Simulation summary

## PtPd3Se8 (C2/m), neutral Se-on-Pd antisite (site 2 of 2), 36-atom cell
r2SCAN+rVV10 results
remark: doubtful: the cell, or its vacuum, may be too small for this result
mean outward shift of the defect site's first shell of neighbours: 0.167 Å
largest shift of a host atom: 0.358 Å

## BiMg2O4 (I4_1/amd, no. 141), neutral Bi-site vacancy (VBi), 28-site supercell
r2SCAN results
mean outward shift of the defect site's first shell of neighbours: 0.228 Å
largest shift of a host atom: 0.229 Å

## MgCd2Zn5O8 (Pm), neutral O vacancy (site 2 of 8), 32-atom cell
HSE06 results
mean outward shift of the defect site's first shell of neighbours: -0.104 Å
largest shift of a host atom: 0.249 Å

## ScRhCoIn (F-43m), neutral Sc-on-Rh antisite, 32-atom cell
r2SCAN results
mean outward shift of the defect site's first shell of neighbours: 0.103 Å
largest shift of a host atom: 0.125 Å